With PBE0@PBE, we obtain for ordered InP0.5As0.5 in P3m1 a theoretical energy band gap of 1.37 eV.
Calculations on an ultrathin sheet of ordered GeS0.25Se0.25Te0.5 (ε_biax = +0.8% in plane) with HSE06@PBE yield a theoretical energy band gap of 1.21 eV.
Calculations on F2HK in I4/mcm (+1.5% [100] uniaxial strain) with HSE06@PBE yield a theoretical energy band gap of 9.81 eV.
With r2SCAN meta-GGA, we obtain for O2Si in I41/amd (pressure: 4 GPa) a theoretical energy band gap of 7.36 eV. As measured, O2Si (phase not stated) at ambient pressure has a band gap of 8.8 eV (approximate value).
With PBE+D3(BJ), we obtain for Ge2Hg3K2Se8 in C2 a theoretical energy band gap of 1.05 eV.
Calculations on Nb6GaAl in Pm-3 with DFT (PBEsol) yield a theoretical energy band gap of 0.00 eV.
Calculations on ordered Hf0.5Ti0.5GeO4 in Pm (+2.4% [010] uniaxial strain) with DFT (PBE) yield a theoretical energy band gap of 3.41 eV.
Calculations on Al7Ni in C2/m with BLYP yield a theoretical energy band gap of 0.00 eV.